Computed values

Q: What does GLLB-SC give for calcium carbide-I (I4/mmm, no. 139) (uniaxial strain ε = +1.5% along [110])?
A: The calculated energy band gap is 3.2 eV.

Task: estimate the DFT-r2SCAN result for HfNb2CN2 (P-3m1, no. 164).
Answer: elastic constant C33 464.4 GPa, elastic constant C44 197.2 GPa, intraband plasma frequency ωp (isotropic average) 6.938 eV, Drude ħω_p (ab-plane component) 7.310 eV, ωp ∥ c 6.129 eV and mean ρ0 × λ over crystal directions 8.180 10⁻¹⁶ Ω m²

Task: estimate the DFT-PBEsol result for NbMoN (P3m1).
Answer: bulk modulus K 254 GPa

Task: estimate the DFT-PBEsol result for Cd4Se3S (P-43m, no. 215).
Answer: isotropic shear modulus μ (Hill approximation) 15.60 GPa, isotropic Young's modulus in the Voigt–Reuss–Hill (VRH) scheme 42.73 GPa, highest phonon frequency at q = 0 for the cell used in the calculation 256.4 cm-1, enthalpy of mixing ΔH_mix from the F-43m end members CdS and CdSe 4.228 meV/atom, Poisson's ratio (Voigt–Reuss–Hill average) 0.369 and longitudinal acoustic velocity (polycrystalline average) 3.715 km s⁻¹

Q: What does DFT-r2SCAN give for TaSiC2 (P-4m2, no. 115)?
A: The calculated energy band gap is 0.0 eV.

Q: What does SCAN give for BaFe2P2 (I4/mmm, no. 139)?
A: The DOS near EF (about ±0.2 eV) is 0.488 states/eV per atom.

Task: estimate the DFT-PBEsol result for ZrVC2 (P4/mmm, no. 123).
Answer: bulk modulus K 259 GPa

Task: estimate the DFT-PBEsol result for NbMo5Pt2 (P-4m2, no. 115).
Answer: V/N 15 Å³/atom